DFT results

* amorphous Al2O3 on monolayer MoS2, S atom (bonded to 3 Mo at 2.35 to 2.36 Å; 3.1 Å from the defect's centre; 1.5 Å into the monolayer MoS2 from the other interface) at an S vacancy (charge 0; 1.6 Å into the monolayer MoS2 from the interface) in a stack: PBEsol ΔSCF on HSE06+D3(BJ) geometries (remark: atoms' shifts narrowly missed their lab check; one small model of the interface) S 2p chemical shift relative to the same atom in the absence of the defect -0.05 eV, initial-state contribution to the S 2p core-level shift relative to the same atom without the defect -0.10 eV, final-state component of the S 2p CLS vs. the same atom in the defect-free cell 0.05 eV
* a-SiO2 on monolayer MoS2, S atom (bonded to 3 Mo at 2.35 to 2.36 Å; 1.0 Å from the defect's centre; 1.6 Å into the monolayer MoS2 from the interface) at an S vacancy (charge 0; 1.5 Å into the monolayer MoS2 from the interface) in a stack: HSE06 ΔSCF on HSE06+D3(BJ) geometries (remark: atoms' shifts narrowly missed their lab check; one small model of the interface; includes a wider rearrangement of the stack; atoms move off their sites) ΔE_B(S 2p) relative to the mean defect-free monolayer MoS2 line -0.10 eV
* zinc-blende ZnS, silver-vacancy pair (Ag_Zn–V_S), charge -1, atom: S with 3 Zn at 2.29 to 2.31 Å and 1 Ag at 2.75 Å, 2.2 Å from the defect: HSE06 ΔSCF on r2SCAN geometries (remark: such values missed their lab check, which had only other elements) binding-energy shift of the S 2p photoemission peak from its position in the defect-free material -0.89 eV
* monoclinic HfO2 (P2_1/c), calcium-sulfur pair (Ca_Hf–S_O), charge -2, on the O site with 3 Hf at 2.04 to 2.14 Å, atom: S with 4 Hf at 2.37 to 3.13 Å, 8 O at 2.66 to 3.04 Å and 1 Ca at 2.70 Å, part of the defect: r2SCAN ΔSCF (remark: such values missed their lab check, which had only other elements) S 2p core-level shift with respect to S_O in the 0 charge state -0.64 eV, initial-state S 2p binding-energy shift with respect to the S_O defect with charge 0 -0.63 eV, final-state contribution to the S 2p core-level shift relative to S on the O site in charge state 0 -0.01 eV